We ran WC on CaHfNi2 (P4/mmm, #123) and found that its E_form is -0.31 eV atom⁻¹.
When Ir2Cu2Ag (C2/m, #12) is calculated with PET-OMat-S (machine-learned potential), the frequency of the lowest Γ-point optical mode (negative values denote imaginary frequencies) is 49.02 cm⁻¹.
When SrGeF6 (Fm-3m, #225) is calculated with GGA-PBEsol (remark: doubtful), the direction-averaged hole mass m_h (harmonic mean) is 6.300 m₀.
We ran rVV10 on MgBi2Te4 (R-3m) and found that its calculated E_g^dir is 0.453 eV.